Compound; Symmetry; Method; Average effective mass of holes with the HSE06 hybrid functional [mₑ]; experiment
zinc-blende InP; F-43m; HSE06 with spin-orbit coupling where it matters, averaged at 300 K, over all directions; 0.54; hole mass 0.56 m_e (300 K)
Cu2GaAlS4; I-4; HSE06 with spin-orbit coupling where it matters, averaged at 300 K, over all directions; 1.14; -